DFT results

N substituting for O (next to 1 Ge) in Hf₂GeSiO₈ (I4̄, No. 82) (doped with 12.5% nitrogen) was studied in r²SCAN, where its total magnetic moment per cell equals 1 Bohr magnetons and its largest local spin magnetic moment μ_spin equals 0.579 Bohr magnetons.

A neutral vacancy on the O sublattice (site 2 of 6) in monoclinic tungsten trioxide (P2₁/c, No. 14) (32-atom simulation cell) was studied in LAK (remark: doubtful: the moment doesn't fit the electron count, so bands are partly filled on this k-mesh), where its total magnetic moment per cell equals 0.889 Bohr magnetons and its largest local spin magnetic moment μ_spin equals 0.541 Bohr magnetons.

Pb substituting for In in ordered InSb₀.₇₅As₀.₂₅ (P4̄3m, No. 215) (1 of 16 replaced) was studied in PBE (remark: doubtful), where its total magnetic moment per cell equals 0.249 Bohr magnetons and its largest local spin magnetic moment μ_spin equals 0.029 Bohr magnetons.

Ta substituting for Mo in MnB₂MoO₆ (R3̄, No. 148) (1 of 4 replaced) was studied in PBEsol, where its total magnetic moment per cell equals 13 Bohr magnetons and its largest local spin magnetic moment μ_spin equals 4.386 Bohr magnetons.

B substituting for Si in HfSiC₂ (R3m, No. 160) (1 of 7 replaced) was studied in WC (remark: doubtful), where its total magnetic moment per cell equals 0.000 Bohr magnetons and its largest local spin magnetic moment μ_spin equals 0.000 Bohr magnetons.

Within revPBE, O substituting for N (site 2 of 4) in α-Si3N4 (P31c) (1 in 16) (remark: doubtful) is found to have a total magnetic moment per cell of 0.391 Bohr magnetons and a largest local spin magnetic moment μ_spin of 0.056 Bohr magnetons.

P substituting for O (site 1 of 2) in ordered Ge₀.₅Si₀.₅O₂ (C222₁, No. 20) (1 of 16 replaced) was studied in LDA, where its total magnetic moment per cell equals 1 Bohr magnetons and its largest local spin magnetic moment μ_spin equals 0.363 Bohr magnetons.

Within PBE, a neutral vacancy on the Ge sublattice in K₂GeAs₂ (Ibam, No. 72) (30-atom simulation cell) is found to have a total magnetic moment per cell of 4 Bohr magnetons and a largest local spin magnetic moment μ_spin of 0.317 Bohr magnetons.

The neutral F self-interstitial in ZrVF₆ (I4/mmm, No. 139) (32-atom simulation cell) was studied in RPBE (remark: doubtful), where its total magnetic moment per cell equals 0.426 Bohr magnetons and its largest local spin magnetic moment μ_spin equals 2.541 Bohr magnetons.

La substituting for Zr (4-fold site) in HfZr2TiO8 (I-4) (1 in 8) was studied in WC (remark: doubtful: the moment doesn't fit the electron count, so bands are partly filled on this k-mesh), where its total magnetic moment per cell equals 0.645 Bohr magnetons and its largest local spin magnetic moment μ_spin equals 0.038 Bohr magnetons.

Ni substituting for Li in LiSrSbS3 (P21/c) (1 in 4) was studied in AM05, where its total magnetic moment per cell equals 1.002 Bohr magnetons and its largest local spin magnetic moment μ_spin equals 0.752 Bohr magnetons.

Within WC, a neutral Ga vacancy in D019 Ti3Ga (P63/mmc) (24-atom cell) (remark: doubtful) is found to have a total magnetic moment per cell of 0.016 Bohr magnetons and a largest local spin magnetic moment μ_spin of 0.001 Bohr magnetons.